Computed values

With MACE-MPA-0 (machine-learned potential), we obtain for ZrHfGaC [P3m1] an elastic stiffness constant C44 of 77.94 GPa, a Poisson's ratio (Voigt–Reuss–Hill average) of 0.242, a longitudinal acoustic velocity (polycrystalline average) of 5.039 km/s, a S-wave velocity of the polycrystalline material of 2.938 km/s and a θ_D from the mean sound velocity of 379.3 K. Calculations on La2FeIr4Sn3 [P-4m2, no. 115] with DFT-PBEsol yield a density of 11.80 g/cc, a mean nearest-neighbour distance of 2.737 Å, a lattice parameter a of 4.329 Å, a lattice parameter c of 10.95 Å and a mean radius of the first coordination shell around the tin site of 2.602 Å. Calculations on KAsH4 [C2, no. 5] with DFT-PBEsol yield a density of 2.264 g/cc, a mean nearest-neighbour distance of 1.838 Å, a lattice parameter a of 6.922 Å, a b lattice parameter of 4.549 Å, a lattice parameter c of 5.501 Å and a cell angle beta (conventional cell) of 91.09 deg. With DFT (LDA), we obtain for TaMoCo [I4mm, no. 107] an average DOS within approximately ±0.2 eV of the Fermi level of 1.417 states/eV per atom, a ⟨v_F⟩ of 2.602 10⁵ m/s, a spin polarisation near the Fermi level of 0.47 % and a largest atomic spin magnetic moment of 0.773 μB.